* ScSeBr in Pmmn: r2SCAN+D4 ρ_calc 4.17 g/cc, ΔE vs. competing phases 3 meV atom⁻¹
* Sr2CaICl5 in Pca21, No. 29: r2SCAN+rVV10 largest e33 over all crystal orientations 1.02 C/m², minimum principal piezoelectric strain coefficient for a field along the polar axis -3.6 pC/N, max. clamped-film piezoelectric constant e31,f 0.42 C/m²
* Ge(NH3)Br2 in Cm, No. 8: r2SCAN+rVV10 mean atomic volume 18.1 Å³ per atom
* NaLaSb2 in P4/nmm, No. 129: r2SCAN+rVV10 formation energy from the elements -0.95 eV/atom
* LiBC in P63/mmc, No. 194: r2SCAN+rVV10 with independent particles and HSE06's gap, where absorption reaches 1 per μm (remark: by direct transitions alone, 0.35 eV above the indirect gap) optical absorption edge taken at α = 1 μm⁻¹ 1.95 eV
* BiThO3(IO3) in Pbca, No. 61: r2SCAN+D4 magnetic moment 0.00 μB/atom
* Sc2SF2 in P-3m1: PBEsol mean atomic volume 13.7 Å³ per atom
* SrNiCuSi in R3m, No. 160: PBEsol mean atomic volume 18.5 Å³ per atom